formula  symmetry  theory  result
Ba2Sr2As2O  I4/mmm  TASK  direction-averaged hole mass m_h (harmonic mean) 0.396 m0
BiNbO4  Pbcn  GGA-PBEsol  min. optical phonon freq. at Γ (imag. as negative) 34.48 cm-1; mean high-frequency relative permittivity 6.351; n_avg (long-wavelength limit, mean over directions) 2.520